Simulation summary

[GW (G0W0 from PBE)] LiCaP in P-62m, under biaxial strain of +1% in the (0001) plane: calculated band-gap energy = 2.54 eV
[PBE+D3(BJ)] Al5PAsSb3 in R3m: directionally averaged hole effective mass (harmonic mean) = 0.217 mₑ